Computed values

Task: estimate the r2SCAN result for the point defect Hᵢ in Mo₂Ge₃Si (P4mm).
Answer: H binding energy (one added atom) -1.04 eV, volume occupied by a single inserted H atom 3.1 Å^3 and total magnetic moment of the cell with one extra H atom relative to the pristine cell 0.00 μ_B

Q: What does r2SCAN give for Ni₇Zn₄Te₂ (P4mm)?
A: The formation energy per atom is -0.18 eV atom⁻¹.

Task: estimate the r2SCAN+rVV10 result for a (110)-oriented K₄Na₄Tl₃InAl₄F₂₄ surface (P4̄3m) (remark: about 1.4 eV less on a face of like energy).
Answer: ionisation energy I at the semilocal level 5.63 eV and χ (semilocal DFT) 0.88 eV

Task: estimate the the study of a defect (r2SCAN, against HSE06's band edges) result for interstitial H in TiSi5O12 (P2).
Answer: E_form (mid-gap Fermi level, growth conditions favoring the defect) 0.91 eV

Q: What does r2SCAN give for a (010)-oriented calcium iridate surface (Pnma)?
A: The oxygen adsorption energy calculated with the r²SCAN functional is 2.25 eV, the OOH adsorption energy (r2SCAN) is 3.01 eV and the difference in adsorption energy (O minus OOH) at the r2SCAN level is -0.76 eV.

Q: What does r2SCAN give for a (102)-oriented CdIn₃GeN₅ surface (P2₁)?
A: The E_surf is 1.48 J m-2.

Q: What does r2SCAN give for a (112̄0)-oriented ScZr₃Fe₂Al₆ surface (R3m)?
A: The E_surf is 1.86 J m-2.

Task: estimate the r2SCAN result for Ta₃VO (Cm).
Answer: shear modulus G 101 GPa and E 263 GPa

Task: estimate the r2SCAN result for In₅As₄P (I4̄).
Answer: volume 27.9 Å³ per atom

Q: What does r2SCAN give for caesium orthovanadate (Pnma)?
A: The K_0 is 30 GPa.

Q: What does r2SCAN give for CaPb₂MgO₆ (R3)?
A: The magnetic moment per atom is 0.00 Bohr magnetons per atom.

Q: What does PBEsol against the same structure relaxed again give for pyrochlore Lu2Ti2O7 (Fd-3m) (compare: structure)?
A: The E − E_ref (PBEsol, ref: lower-energy structure in the trial report) is 4 meV/atom.

Task: estimate the r2SCAN+D4 result for Li₂HfN₂ (P3̄m1).
Answer: magnetic moment per atom 0.00 Bohr magnetons per atom

Task: estimate the r2SCAN+rVV10 result for CoSiN₂ (I4̄2d).
Answer: maximum local magnetic moment 2.18 μ_B, spontaneous magnetization 0.00 T and energy gain of the FM state over the most stable alternative spin configuration -202 meV per magnetic atom

Task: estimate the r2SCAN+rVV10 result for a (102)-oriented Mg₃HgSe₄ surface (I4̄2m).
Answer: E_vac − E_VBM 6.26 eV

Q: What does r2SCAN give for the (10-10) surface of Ti5Si3B (P63/mcm)?
A: The E_ad (intact CH₄, r2SCAN) is -0.05 eV.

Task: estimate the r2SCAN result for the (101) surface of LiTiTa3N5 (C2/m).
Answer: E_surf 2.25 J m-2

Task: estimate the r2SCAN result for the (211) surface of CaPd3N (Pm-3m).
Answer: E_surf 1.13 J m-2

Task: estimate the RPBE result for a (001)-oriented Ag₂In₈As₇Te₃ surface (P1) (remark: relaxed again to a volume 10% larger than its try's).
Answer: E_ads(H) from RPBE -0.24 eV, E_ads(Cl) from RPBE -0.72 eV and RPBE adsorption energy difference E_ads(H) − E_ads(Cl) 0.48 eV

Q: What does r2SCAN give for La₄Si₄O₁₃ (P1̄)?
A: The K_0 is 101 GPa.

Task: estimate the r2SCAN result for Fe₂MnGe (Cmcm).
Answer: mass density 7.82 g cm⁻³, formation energy ΔE_cp relative to the most competing phases 61 meV/atom, cohesive energy (E_coh) 4.17 eV atom⁻¹ and density of states at the Fermi energy 0.70 per eV per atom

Q: What does r2SCAN+rVV10 give for Sr₂ZnGe₂OSe₆ (P4̄2₁m)?
A: The formation energy per atom is -1.31 eV atom⁻¹.

Q: What does r2SCAN give for zirconium digermanide (Cmcm)?
A: The mass density is 7.17 g cm⁻³, the cohesive energy (E_coh) is 5.11 eV atom⁻¹ and the density of states at the Fermi energy is 0.259 per eV per atom.

Task: estimate the r2SCAN result for a (0001)-oriented Mg₁₂Zn₇Al₂ surface (P3̄).
Answer: E_vac − E_F 3.86 eV

Task: estimate the the study of doping limits (r2SCAN, against HSE06's band edges) result for N-Nb2O5 (C2/m).
Answer: VBM-referenced Fermi energy at the hole-doping limit 2.00 eV

Task: estimate the PBEsol result for NiAg₂In₆ (P3̄m1).
Answer: mass density 8.10 g cm⁻³, formation energy ΔE_cp relative to the most competing phases 30 meV/atom and density of states at the Fermi energy 0.38 per eV per atom

Task: estimate the r2SCAN result for Li₂YSiN₃ (P1̄).
Answer: formation energy per atom -1.21 eV atom⁻¹

Task: estimate the r2SCAN+rVV10 result for CsCuZnHfS₄ (Ama2).
Answer: K_0 23 GPa

Task: estimate the r2SCAN result for LiNi₂SbTe₂ (P6₃/mmc).
Answer: formation energy per atom -0.42 eV atom⁻¹

Q: What does r2SCAN+rVV10 give for a (010)-oriented PdPtF₈ surface (C2) (remark: may be polar)?
A: The E_surf is 0.59 J m-2.

Task: estimate the r2SCAN result for chalcopyrite lithium indium ditelluride.
Answer: formation energy per atom -0.78 eV atom⁻¹

Q: What does r2SCAN give for a (213)-oriented Rh₂TiGe surface (I4/mmm)?
A: The E_surf is 1.95 J m-2.